formula & system & method & remark & enthalpy of mixing from the two-dimensional end members Al$_2$TeSe and Al$_2$TeS of the same structure type [meV atom⁻¹] \\
\hline
Al$_6$Te$_3$Se$_2$S & two-dimensional (2D) nanosheet & LAK & doubtful: it includes the strain energy of another functional's geometry & -2.136 \\